DFT results

We ran TPSS on S4Sn3Te2 in P-3m1, trigonal (remark: doubtful: it includes the strain energy of another functional's geometry) and found that its ΔE_f is -0.25 eV per atom.